{"compound": "Sr2Ca3Ir2", "space_group": "C2/m, no. 12", "method": "DFT (r2SCAN)", "mass density [g/cm3]": 5.508, "mean nearest-neighbor separation [angstrom]": 2.975, "a-axis lattice constant [angstrom]": 11.98, "lattice parameter b [angstrom]": 4.283, "unit cell dimension c [angstrom]": 8.640, "β (conventional cell) [°]": 112.4}
{"compound": "Pb2S3", "space_group": "R-3, no. 148", "method": "r2SCAN+rVV10", "mass density [g/cm3]": 6.319, "mean nearest-neighbor separation [angstrom]": 2.693, "a-axis lattice constant [angstrom]": 6.903, "unit cell dimension c [angstrom]": 19.51, "mean bond length between the S site and its 3 nearest neighbours [angstrom]": 2.731}